SnWTa₂S₈ (P3m1, trigonal)
functional: vdW-DF3-opt2
formation enthalpy: -0.86 eV atom⁻¹

SnInAg₂Sb₂ (R3m, rhombohedral), uniaxially strained by -1.5% along [0001]
functional: GGA-PBEsol
average DOS within approximately ±0.2 eV of the Fermi level: 0.404 states/eV per atom
ΔE vs. the undeformed cell: 0.089 meV atom⁻¹
uniaxial stress (tension positive): -0.172 GPa

AlKC₂O₆ (R3̄, rhombohedral)
functional: GGA-PBEsol
average volume per atom: 11.4 Å3/atom

TlNaTeBr4Cl2 (C2)
functional: LDA
remark: doubtful: it relaxed to a cell whose proportions differ from the given one's by over 8%
formation enthalpy: -1.04 eV atom⁻¹

ZnCdMgSe₂S (C2, monoclinic)
functional: r2SCAN-L
remark: doubtful: it includes the strain energy of another functional's geometry
energy relative to the composition-weighted average of MgCdZnS₃ and MgCdZnSe₃ in their Imm2 forms: 7.639 meV atom⁻¹

Al2B3N5 (I-4m2)
functional: r2SCAN+D4
remark: without LO-TO splitting
ω_max(Γ): 1144 cm-1

ordered Mg₀.₂₅Zn₀.₇₅Se₀.₅S₀.₂₅Te₀.₂₅ (Cm, monoclinic)
functional: r²SCAN
hole effective mass mh* harmonically averaged over directions: 0.358 m_e

Na2LaBiS4 (P2/m)
functional: r²SCAN
lowest q = 0 optical phonon frequency ν_opt (minus sign if imaginary): 39.86 cm-1
⟨ε∞⟩: 5.969
direction-averaged n(0): 2.443

spinel Ge₃N₄, uniaxially strained by +2% along [001]
functional: rMS-RPBEl
average volume per atom: 10.1 Å3/atom

BiPbCsF₆ (P312, trigonal)
functional: PET-MAD-S 1.6 (machine-learned potential)
remark: without LO-TO splitting
ω_max(Γ): 417 cm-1

ZnAgRbS₂ (C2/c, monoclinic), fixed RbNaZnS₂ cell
functional: r²SCAN
average nearest-neighbor distance ⟨dNN⟩: 2.650 angstrom
⟨dNN⟩ (Ag site, 4-fold coordination): 2.677 angstrom

Mg4ZnO5 (I4/m), +1.5% biaxial strain in the (100) plane
functional: HSE
theoretical min. direct gap: 5.503 eV